| crystal | symmetry | functional | result |
|---|---|---|---|
| TiPt3 | Pmmn | DFT-r2SCAN | mean atoms-in-molecules (AIM) charge on Ti 1.68 e; mean atoms-in-molecules (AIM) charge on Pt -0.56 e |
| RbAsSe2 | C2/c, #15 | r²SCAN+rVV10 | mean atoms-in-molecules (AIM) charge on Rb 0.82 e; mean atoms-in-molecules (AIM) charge on As 0.47 e; mean atoms-in-molecules (AIM) charge on Se -0.64 e |
| titanium diarsenide | I4/mcm, #140 | DFT-r2SCAN | mean atoms-in-molecules (AIM) charge on Ti 1.47 e; mean atoms-in-molecules (AIM) charge on As -0.74 e |
| BaScMgPt2 | I-4m2, #119 | DFT-r2SCAN | mean atoms-in-molecules (AIM) charge on Ba 1.23 e; mean atoms-in-molecules (AIM) charge on Sc 1.52 e; mean atoms-in-molecules (AIM) charge on Mg 1.49 e; mean atoms-in-molecules (AIM) charge on Pt -2.12 e |
| NaFe4Mo5O20 | P-1 | r²SCAN+U | mean atoms-in-molecules (AIM) charge on Na 0.90 e; mean atoms-in-molecules (AIM) charge on Fe 1.70 e; mean atoms-in-molecules (AIM) charge on Mo 2.78 e; mean atoms-in-molecules (AIM) charge on O -1.08 e |
| La2CuAl2 | C2/m, #12 | DFT-r2SCAN | mean atoms-in-molecules (AIM) charge on La 1.09 e; mean atoms-in-molecules (AIM) charge on Cu -1.39 e; mean atoms-in-molecules (AIM) charge on Al -0.40 e |
| Ni14IrGa | Amm2 | DFT-r2SCAN | mean atoms-in-molecules (AIM) charge on Ni 0.01 e; mean atoms-in-molecules (AIM) charge on Ir -0.71 e; mean atoms-in-molecules (AIM) charge on Ga 0.55 e |
| C9H10CoO9 | P-1, #2 | r²SCAN+U+rVV10 | mean atoms-in-molecules (AIM) charge on Co 1.48 e; mean atoms-in-molecules (AIM) charge on H 0.48 e; mean atoms-in-molecules (AIM) charge on C 0.57 e; mean atoms-in-molecules (AIM) charge on O -1.26 e |
| Mn3Pd12Ga | P4/mmm | DFT-r2SCAN | mean atoms-in-molecules (AIM) charge on Mn 0.97 e; mean atoms-in-molecules (AIM) charge on Pd -0.30 e; mean atoms-in-molecules (AIM) charge on Ga 0.69 e |
| C6H10N4O4 | P-1, #2 | r²SCAN+rVV10 | mean atoms-in-molecules (AIM) charge on C 1.36 e; mean atoms-in-molecules (AIM) charge on H 0.21 e; mean atoms-in-molecules (AIM) charge on O -1.24 e; mean atoms-in-molecules (AIM) charge on N -1.34 e |
| VRuIrGa | F-43m, #216 | DFT-r2SCAN | mean atoms-in-molecules (AIM) charge on V 1.26 e; mean atoms-in-molecules (AIM) charge on Ru -0.57 e; mean atoms-in-molecules (AIM) charge on Ir -1.30 e; mean atoms-in-molecules (AIM) charge on Ga 0.60 e |
| MnFeN2 | R3m, #160 | DFT-r2SCAN | mean atoms-in-molecules (AIM) charge on Mn 1.44 e; mean atoms-in-molecules (AIM) charge on Fe 1.39 e; mean atoms-in-molecules (AIM) charge on N -1.41 e |
| Ba2Rh4Si5 | Cmcm, #63 | DFT-r2SCAN | mean atoms-in-molecules (AIM) charge on Ba 1.22 e; mean atoms-in-molecules (AIM) charge on Rh -1.06 e; mean atoms-in-molecules (AIM) charge on Si 0.36 e |
| Sr2IrPdAl4 | Amm2, #38 | DFT-r2SCAN | mean atoms-in-molecules (AIM) charge on Sr 1.35 e; mean atoms-in-molecules (AIM) charge on Ir -4.26 e; mean atoms-in-molecules (AIM) charge on Pd -3.04 e; mean atoms-in-molecules (AIM) charge on Al 1.15 e |
| RbLiPaBr6 | P-31c | r²SCAN+rVV10 | mean atoms-in-molecules (AIM) charge on Rb 0.87 e; mean atoms-in-molecules (AIM) charge on Li 0.91 e; mean atoms-in-molecules (AIM) charge on Pa 2.34 e; mean atoms-in-molecules (AIM) charge on Br -0.69 e |
| Ba2GaSiP | P2_1/m, #11 | r²SCAN+rVV10 | mean atoms-in-molecules (AIM) charge on Ba 1.30 e; mean atoms-in-molecules (AIM) charge on Ga 0.03 e; mean atoms-in-molecules (AIM) charge on Si -1.13 e; mean atoms-in-molecules (AIM) charge on P -1.50 e |
| Rb2H2Se | C2/c, #15 | r²SCAN+rVV10 | mean atoms-in-molecules (AIM) charge on Rb 0.77 e; mean atoms-in-molecules (AIM) charge on H -0.03 e; mean atoms-in-molecules (AIM) charge on Se -1.49 e |
| BiIn2MoO8 | Cmmm, #65 | DFT-r2SCAN | mean atoms-in-molecules (AIM) charge on Bi 2.32 e; mean atoms-in-molecules (AIM) charge on In 2.03 e; mean atoms-in-molecules (AIM) charge on Mo 2.86 e; mean atoms-in-molecules (AIM) charge on O -1.16 e |
| Au8Sn2Ge | C2/m, #12 | DFT-r2SCAN | mean atoms-in-molecules (AIM) charge on Au -0.28 e; mean atoms-in-molecules (AIM) charge on Sn 0.85 e; mean atoms-in-molecules (AIM) charge on Ge 0.57 e |
| K2SrPuF8 | I-4m2, #119 | r²SCAN+U | mean atoms-in-molecules (AIM) charge on K 0.89 e; mean atoms-in-molecules (AIM) charge on Sr 1.74 e; mean atoms-in-molecules (AIM) charge on Pu 2.79 e; mean atoms-in-molecules (AIM) charge on F -0.79 e |
| Ba2ZnIn7 | P-4m2, #115 | DFT-r2SCAN | mean atoms-in-molecules (AIM) charge on Ba 1.26 e; mean atoms-in-molecules (AIM) charge on Zn -0.23 e; mean atoms-in-molecules (AIM) charge on In -0.33 e |
| CaScZn2 | P4/mmm, #123 | DFT-r2SCAN | mean atoms-in-molecules (AIM) charge on Ca 1.30 e; mean atoms-in-molecules (AIM) charge on Sc 1.44 e; mean atoms-in-molecules (AIM) charge on Zn -1.37 e |
| AlWO4 | Cmmm | r²SCAN+U | mean atoms-in-molecules (AIM) charge on Al 2.60 e; mean atoms-in-molecules (AIM) charge on W 2.91 e; mean atoms-in-molecules (AIM) charge on O -1.38 e |
| RbAg4Br7 | Immm | r²SCAN+rVV10 | mean atoms-in-molecules (AIM) charge on Rb 0.88 e; mean atoms-in-molecules (AIM) charge on Ag 0.60 e; mean atoms-in-molecules (AIM) charge on Br -0.47 e |
| PtICl3 | C2/m, #12 | r²SCAN+rVV10 | mean atoms-in-molecules (AIM) charge on Pt 0.68 e; mean atoms-in-molecules (AIM) charge on I 0.41 e; mean atoms-in-molecules (AIM) charge on Cl -0.37 e |
| AgBS2O8 | P4/ncc, #130 | DFT-r2SCAN | mean atoms-in-molecules (AIM) charge on Ag 0.85 e; mean atoms-in-molecules (AIM) charge on B 2.45 e; mean atoms-in-molecules (AIM) charge on S 4.05 e; mean atoms-in-molecules (AIM) charge on O -1.43 e |
| Ti6NbPt5 | P2/m, #10 | DFT-r2SCAN | mean atoms-in-molecules (AIM) charge on Ti 1.40 e; mean atoms-in-molecules (AIM) charge on Nb -0.06 e; mean atoms-in-molecules (AIM) charge on Pt -1.67 e |
| Sc2PdIn8 | P4/mmm | DFT-r2SCAN | mean atoms-in-molecules (AIM) charge on Sc 1.38 e; mean atoms-in-molecules (AIM) charge on Pd -0.87 e; mean atoms-in-molecules (AIM) charge on In -0.24 e |
| Pd2Zn3Al | C2/c, #15 | DFT-r2SCAN | mean atoms-in-molecules (AIM) charge on Pd -1.02 e; mean atoms-in-molecules (AIM) charge on Zn 0.16 e; mean atoms-in-molecules (AIM) charge on Al 1.55 e |
| K2YPuTe4 | P2/m, #10 | r²SCAN+rVV10 | mean atoms-in-molecules (AIM) charge on K 0.79 e; mean atoms-in-molecules (AIM) charge on Y 1.89 e; mean atoms-in-molecules (AIM) charge on Pu 1.62 e; mean atoms-in-molecules (AIM) charge on Te -1.27 e |
| NaHgNpBr6 | P312, #149 | r²SCAN+U | mean atoms-in-molecules (AIM) charge on Na 0.87 e; mean atoms-in-molecules (AIM) charge on Hg 0.84 e; mean atoms-in-molecules (AIM) charge on Np 2.00 e; mean atoms-in-molecules (AIM) charge on Br -0.62 e |
| Sc6MnIn2 | P-62m, #189 | DFT-r2SCAN | mean atoms-in-molecules (AIM) charge on Sc 1.25 e; mean atoms-in-molecules (AIM) charge on Mn -2.99 e; mean atoms-in-molecules (AIM) charge on In -2.25 e |